Cr3Ga contact on CdS(0001); r2SCAN with HSE06 band edges (remark: this method failed its lab check); electron barrier -0.32 eV; hole barrier 2.48 eV
Tl(0001) deposited on Si-ended Mo3Si(110) (A15 type); r2SCAN+rVV10; work of separation 1.38 J/m²; work of adhesion (at most twice the metal's surface energy) 0.94 J/m²; contact angle 0 degrees; spacing 2.30 Å
F-43m LiAlGe(110) on Imma Zn2SnO4(010) [spinel (110)]; r2SCAN+rVV10 with HSE06 band edges; valence offset (film less substrate) 2.96 eV; conduction offset (film less substrate) 0.47 eV
SrN2O6(110) with an YF3(010) overlayer; r2SCAN+rVV10; work of separation 0.48 J/m²; shortest distance across 2.40 Å; interface dipole 0.12 eV
Sr3GeO(010) with a Zn3Mo2O9(10-2) overlayer; r2SCAN+rVV10; work of separation 1.52 J/m²; shortest distance across 1.89 Å; interface dipole 1.72 eV
largely disordered LaTa deposited on ZrO2, with 4.5 interfacial O atoms per nm²; DFT (r2SCAN) (remark: a learned potential made the glass; this method failed its lab check); effective work function 3.584 eV
ScB2(0001)/ilmenite-type CaSnO3(0001); r2SCAN+rVV10 with HSE06 band edges (remark: this method failed a lab check: a barrier's change between two metals on one substrate); electron barrier -0.57 eV; hole barrier 5.37 eV
junction between MgS and GaAs, pseudomorphic on Hg0.3125Mg0.6875S(110); HSE06 + spin-orbit coupling; hole barrier from the first layer into the second -2.617 eV; computed first layer's gap 4.364 eV; computed second layer's gap 1.055 eV
β-Al0.25Ga1.75O3/β-AlIn0.25Ga0.75O3 on β-Al0.25Ga1.75O3(010); a dielectric-dependent hybrid + spin-orbit coupling (remark: this method failed a lab check: barrier for holes); hole barrier from the first layer into the second 0.128 eV
Cr3C(010)/Se(10-10); r2SCAN+rVV10 with HSE06 band edges (remark: this method failed a lab check: a barrier's change between two metals on one substrate); electron barrier 1.07 eV; hole barrier 0.50 eV
ZnF2(101) with an Y3GaO6(110) overlayer; r2SCAN+rVV10 with HSE06 band edges; valence offset (film less substrate) 2.30 eV; conduction offset (film less substrate) 1.59 eV
Ti(0001) deposited on Ta-ended Ta2N(10−11) (ε-Fe2N type); r2SCAN+rVV10; spacing 1.27 Å